Simulation summary

HSE06 predicts that an Ag4 Cu1(100) slab in P4/nmm (8.6 Å film) has an electronic DOS in a window of about ±0.2 eV centered on the Fermi energy of 0.257 states/eV per atom.
r2SCAN+D3(BJ)-ATM predicts that the (11-20) surface of SrIn2P2 in R-3m (4.1 Å film) has a γ_surf of 0.75 J/m².
HSE06 gives the (101) surface of Sc5Ag4Zn in P4/mmm (6.6 Å film) (remark: doubtful: it includes the strain energy of another functional's geometry) a γ_surf of 1.42 J/m².
HSE06+D3(BJ) predicts that a neutral Ti-on-Hf antisite (site 1 of 2) in Hf2TiSnS8 in P3m1 (36-atom cell) has a theoretical largest gap near EF of 1.258 eV and a theoretical energy gap between occupied and unoccupied states of 1.258 eV.
r2SCAN+D4 gives neutral V_Sb in Ag1 Cs1 Rb1 Sb1 in P2_1/m (32-atom cell, from the pure elements) (remark: doubtful: it includes the strain energy of another functional's geometry) an energy of formation of 3.23 eV.
r2SCAN predicts that a neutral Se vacancy (site 1 of 3) in Sc5GeSe5 in P-1 (33-atom cell) has an electronic DOS in a window of about ±0.4 eV centered on the Fermi energy of 0.388 states/eV per atom.
Experimentally, CsBF4 (Pnma) has a formation enthalpy of -1887.8 kJ/mol, or -3.261 eV/atom (298 K). HSE06 gives cesium tetrafluoroborate in Pnma (remark: doubtful: it includes the strain energy of another functional's geometry) a formation enthalpy of -3.17 eV atom⁻¹.
MS-PBEl predicts that Ge_Si in Co1 Si1 Ta1 in Pnma (1 in 8) has an electronic DOS in a window of about ±0.4 eV centered on the Fermi energy of 0.408 states/eV per atom.